compound & space group & functional & result \\
\hline
K4La3PaS8 & R-3m & r²SCAN+rVV10 & nearest neighbours (Pa–S) 2.80 Å; nearest neighbours (La–S) 2.90 Å; nearest neighbours (K–S) 3.18 Å \\
EuY4S5 & R-3m & DFT (r2SCAN) & volume 21.8 Å³ per atom \\